Calculated properties

1. NiBaSbH2 in P63/mmc, No. 194: r2SCAN states at Fermi level with spin-orbit coupling 0.32 per eV per atom
2. Ir5Mg2GeB2 in P4/mbm, No. 127: r2SCAN states at Fermi level with spin-orbit coupling 0.12 per eV per atom
3. Ca2CI in P2/m, No. 10: r2SCAN+rVV10 states at Fermi level with spin-orbit coupling 0.47 per eV per atom
4. Zr4PbS8 in R-3m, No. 166: r2SCAN+rVV10 states at Fermi level with spin-orbit coupling 0.42 per eV per atom
5. Rh3BSb in P-1, No. 2: r2SCAN states at Fermi level with spin-orbit coupling 0.32 per eV per atom
6. Ir2RuY4 in R-3m, No. 166: r2SCAN states at Fermi level with spin-orbit coupling 0.46 per eV per atom, cohesive energy with spin-orbit coupling 5.71 eV/atom
7. Sn2Pd4Sr in I4/mcm, No. 140: r2SCAN states at Fermi level with spin-orbit coupling 0.38 per eV per atom
8. V2CrIr2CuAl2 in P-4m2: r2SCAN states at Fermi level with spin-orbit coupling 0.41 per eV per atom, cohesive energy with spin-orbit coupling 5.11 eV/atom